According to PBEsol, a neutral Se vacancy (site 2 of 2) in Ge5S2Se2Te [Cm] (30-atom cell) (remark: doubtful: the cells may differ in a second way, such as a distortion that only some of them made, so their differences needn't come from the stated change) has an avg. 1NN radial relaxation around the defect (+ outward, − inward) of -0.191 angstrom and a maximum host-atom displacement of 0.550 angstrom. According to r²SCAN, V<sub>Zr</sub>[0] (20-fold site) in Co<sub>2</sub>FeZr [C2/m] (supercell of 36 atoms) has an avg. 1NN radial relaxation around the defect (+ outward, − inward) of -0.027 angstrom and a maximum host-atom displacement of 0.290 angstrom.